InGaZnO4 (IGZO) (P2/m, monoclinic), (Zn_{Ga} + Zn_{Ga}) complex, Ga and Zn ordered in rows, charge +1, spin 3/2, about Cs symmetry, nucleus: Zn with 5 O at 1.96 to 2.07 Å, part of the defect, 2.0 Å from the atom with the most spin / r²SCAN on HSE06 geometries / ⁶⁷Zn quadrupolar coupling constant CQ -7.18 MHz / integrated spin magnetization in the atom's Voronoi volume 0.042 electrons
wurtzite zinc oxide, Pt_{Zn} center, charge +2, spin 1, about C3v symmetry, nucleus: Zn with 4 O at 1.94 to 2.02 Å, 3.36 Å from the atom with the most spin, mean of 6 alike / DD-PBE0 on HSE06 geometries (remark: the ground state is unsure) / ⁶⁷Zn quadrupolar coupling constant CQ 17.3 MHz / integrated spin magnetization in the atom's Voronoi volume 0.009 electrons